LaRhSi (P213): theory against experiment

Superconducting temperature. Experiment gives 4.35 K (cubic). Calculations give 0 K with anisotropic Eliashberg theory in r²SCAN, 0 K with isotropic Eliashberg theory in r²SCAN, 0 K with isotropic Eliashberg theory in PBEsol, 0 K with r²SCAN and 0 K with anisotropic Eliashberg theory in PBEsol.

Band gap. Measurements give 0 eV (cubic, a metal, no gap). Calculations give 0.00 eV with LDA, 0.00 eV with rMS-RPBEl, 0.00 eV with r²SCAN+D3(BJ)+SOC, 0.00 eV with HSE12s+SOC, 0.00 eV with r²SCAN, 0.00 eV with PBEsol, 0.00 eV with PBE, 0.00 eV with r²SCAN+rVV10, 0.00 eV with PBEsol+DMFT and 0.00 eV with HSE06.